DFT (r2SCAN) predicts that TaNb<sub>4</sub>C<sub>4</sub> (No. 87) has a shear modulus of 167 GPa, a Young's modulus of 413 GPa, a Poisson ratio of 0.24, a density of 9.02 g/cm³, a hydrostatic bulk modulus of 262 GPa and a universal anisotropy index of 0.25.
r2SCAN+U gives VPO4·2H2O (P21/c) an electron density of states mass of 4.4 m_e, an effective density of conduction states at 300 K of 2.3e+20 per cm³, a distance to the next conduction band of its spin of 0.00 eV, a distance to the conduction bottom of the other spin of 1.30 eV, a hole mass of 4.8 m_e and a hole density of states mass of 4.8 m_e.